Calculated properties

Formula & Case & Theory & Remark & Result \\
\hline
Si(100)-2×1 with the dangling bond of every dimer atom saturated by one H & etch step (*Si)2(*SiH)SiH + H(g) → (*Si)(*SiH)SiH2 + *Si• (H• breaking the Si-Si back bond; biaxially strained by +2%), 1.23 nm² cell & HSE06-D3(BJ)//r2SCAN+rVV10 & not checked against measurements & reaction energy (from the separated reactants to the product) -0.99 eV \\
otherwise H-covered 3C-SiC(001)-2×1 & reaction C2H5* → H* + C2H4(g) (β-hydride elimination; the group's β H atom goes to the Si atom that bore the alkyl) at the two atoms of one dimer (Si-C2H5 and Si-H), 1.52 nm² cell & rev-vdW-DF2//r2SCAN+rVV10 & not checked against measurements; other bonds change too & reaction energy (to the separated products) 2.76 eV; reaction energy (to the adsorbed products, before desorption) 2.57 eV; desorption energy of the gaseous product 0.19 eV \\
splitting of SiClCH₂CHCH₂* into CH₂CHCH₂* + SiCl* on the mixed cobalt/silicon-terminated CoSi₂(110) surface & - & rev-vdW-DF2 & not checked against measurements; the surface itself rearranges & reaction energy (each species adsorbed separately) 0.05 eV \\
TiF$_4$* → TiF$_3$* + F* on the Si/Ti-terminated C54-TiSi$_2$(131) surface (lattice parameters a < b < c) & - & optB88-vdW//rev-vdW-DF2 & this method puts whole depositions too far uphill & reaction energy (each species adsorbed separately) -0.87 eV \\